Calculated properties

zinc blende GeSi (F-43m) by derived from first-order quasi-harmonic phonons in HSE06 (with r²SCAN's k-mesh correction) → thermoelastic relaxation strength at 300 K by HSE06 2.24 parts per thousand
Rb3TaO8 (I-42m) by hybrid DFT (HSE06) → energy of formation -1.43 eV per atom